First-principles data

Sr$_{10}$As$_4$O$_3$ (space group I4/mmm) | r²SCAN+rVV10 | bulk resistivity times mean free path along the axis where the product is largest: 120 ×10⁻¹⁶ Ω m²
Sc$_4$MgCu$_2$Au (space group R$\bar{3}$m) | DFT (r2SCAN) | bulk resistivity times mean free path along the axis where the product is largest: 15.6 ×10⁻¹⁶ Ω m²
Ca$_6$IrAu (space group P$\bar{3}$1c) | DFT (r2SCAN) | bulk resistivity times mean free path along the axis where the product is largest: 38.0 ×10⁻¹⁶ Ω m²
NiAuZn6 (space group P4/mmm) | DFT (r2SCAN) | bulk resistivity times mean free path along the axis where the product is largest: 12.1 ×10⁻¹⁶ Ω m²
Mg$_2$Ag$_4$Zn$_3$ (space group C2/m) | DFT (r2SCAN) | bulk resistivity times mean free path along the axis where the product is largest: 12.8 ×10⁻¹⁶ Ω m²
HfCu$_2$Al$_5$ (space group I4/mmm) | DFT (r2SCAN) | bulk resistivity times mean free path along the axis where the product is largest: 23.8 ×10⁻¹⁶ Ω m²
LiPd$_6$Bi (space group P4/mmm) | DFT (r2SCAN) | bulk resistivity times mean free path along the axis where the product is largest: 16.3 ×10⁻¹⁶ Ω m²
V$_{12}$RhSi$_3$ (space group Pmmm) | DFT (r2SCAN) | bulk resistivity times mean free path along the axis where the product is largest: 18.9 ×10⁻¹⁶ Ω m²
LaMgAl$_4$ (space group P6/mmm) | DFT (r2SCAN) | bulk resistivity times mean free path along the axis where the product is largest: 51.5 ×10⁻¹⁶ Ω m²
Ca$_3$Ni$_3$Zn$_8$ (space group Immm) | DFT (r2SCAN) | bulk resistivity times mean free path along the axis where the product is largest: 20.4 ×10⁻¹⁶ Ω m²
Sc$_5$SnSi$_2$ (space group I4/mcm) | DFT (r2SCAN) | bulk resistivity times mean free path along the axis where the product is largest: 27.5 ×10⁻¹⁶ Ω m² | degree of spin polarization of the current: 18 %
Ca$_3$La$_3$Si$_4$ (space group Amm2) | DFT (r2SCAN) | bulk resistivity times mean free path along the axis where the product is largest: 101 ×10⁻¹⁶ Ω m²